First-principles data

[r²SCAN] As1 Ni2 in Cmc21, (112)-oriented surface, non-spin-polarized: E_surf = 1.3 J/m^2
[an optimally tuned hybrid (PBE-based)] BaCu2SnS4 in C2221: tuned short-range Hartree–Fock exchange fraction = 28.3 %, quadratic spread of the Wannier function used to tune the functional = 0.73 Å²